Calculated properties

According to DFT-r2SCAN, AcPtGeO6 (No. 149) has a mean Bader basin volume (Pt) of 12.0 Å³, a mean Bader basin volume (Ac) of 22.6 Å³, a mean Bader basin volume (Ge) of 6.2 Å³ and a mean Bader basin volume (O) of 13.8 Å³.